First-principles data

When BeNi8ThSi4 (I4/mcm) (temperature: 1600) is calculated with PET-MAD, by classical dynamics at 300 K, the linear thermal expansion at 300 K in dynamics under a universal potential is 12.2 10⁻⁶/K.